DFT results

crystal & symmetry & system & method & remark & result \\
\hline
paratellurite (TeO$_{2}$) & - & Ag interstitial ($\mathrm{Ag_{i}}$), growth conditions chosen to minimise the dopant's formation energy, Ag chemical potential 0 eV referenced to the element & r2SCAN with HSE06 band edges & a lower state may be missing; not checked against measurements & formation energy with Fermi level at valence band top (charge +2) -0.87 eV; formation energy with Fermi level at valence band top (charge +1) -0.07 eV; formation energy with Fermi level at valence band top (charge 0) 3.13 eV; formation energy with Fermi level at valence band top (charge -1) 5.34 eV; formation energy with Fermi level in mid gap 2.01 eV \\
zircon-type ZrSiO$_{4}$ & - & C at the O position ($\mathrm{C_{O}}$), growth conditions chosen to minimise the dopant's formation energy, chemical potentials of 0 eV (C) and -4.36 eV (O) referenced to the elements & r2SCAN with HSE06 band edges & an unsure finite-size correction; not checked against measurements & formation energy with Fermi level at valence band top (charge +6) -8.68 eV; formation energy with Fermi level at valence band top (charge +4) -6.34 eV \\
MgAl2O4 spinel & Fd-3m & Pd on Mg's site, with the pure elements as reservoirs & HSE06 hybrid DFT & a hybrid suits this metal reservoir poorly; not checked against measurements & formation energy with Fermi level at valence band top (charge -2) 17.29 eV \\
cubic ordered In$_{0.25}$Al$_{0.75}$P & No. 215 & Na at the Al position ($\mathrm{Na_{Al}}$), ordered phase of the alloy, optimal growth conditions for incorporation, chemical potentials of -0.77 eV (Na) and -1.24 eV (Al) relative to their elemental references & r2SCAN with HSE06 band edges & an unsure finite-size correction; not checked against measurements & formation energy with Fermi level at valence band top (charge +4) 2.80 eV \\
ferroelectric orthorhombic ZrO$_{2}$ & - & Re at the Zr position ($\mathrm{Re_{Zr}}$), growth conditions chosen to minimise the dopant's formation energy, chemical potentials of 0 eV (Re) and -6.26 eV (Zr) referenced to the elements & r2SCAN with HSE06 band edges & not checked against measurements & formation energy with Fermi level at valence band top (charge -4) 19.65 eV \\
cubic CaF$_{2}$ & No. 225 & Cr interstitial ($\mathrm{Cr_{i}}$), growth conditions chosen to minimise the dopant's formation energy, Cr chemical potential 0 eV referenced to the element & r2SCAN with HSE06 band edges & a lower state may be missing; an unsure finite-size correction; not checked against measurements & formation energy with Fermi level at valence band top (charge +4) -11.14 eV; formation energy with Fermi level at valence band top (charge +3) -10.75 eV; formation energy with Fermi level at valence band top (charge +2) -7.42 eV; formation energy with Fermi level at valence band top (charge -4) 41.59 eV; formation energy with Fermi level in mid gap 2.02 eV \\
α-Ga2O3 & R-3c & interstitial Ag, in the growth that favours it most, with chemical potentials relative to the elements of 0 eV for Ag & r2SCAN with HSE06 band edges & a lower state may be missing; an unsure finite-size correction; not checked against measurements & formation energy with Fermi level at valence band top (charge +4) -1.21 eV; formation energy with Fermi level at valence band top (charge +3) -0.54 eV \\
triclinic ordered GeSe$_{0.25}$S$_{0.75}$ & No. 2 & Sn at the S position ($\mathrm{Sn_{S}}$), ordered alloy, site 2i (3 × Ge, avg. 2.43 Å), optimal growth for this defect, Δμ(Sn) = -0.47 eV, Δμ(S) = -0.6 eV vs. pure elements & r2SCAN+rVV10 with HSE06 band edges & not checked against measurements & formation energy with Fermi level at valence band top (charge +4) 1.78 eV; formation energy with Fermi level at valence band top (charge +3) 1.52 eV; formation energy with Fermi level at valence band top (charge +1) 2.03 eV; formation energy with Fermi level at valence band top (charge 0) 2.34 eV; formation energy with Fermi level at valence band top (charge -1) 3.17 eV; formation energy with Fermi level at valence band top (charge -2) 4.06 eV \\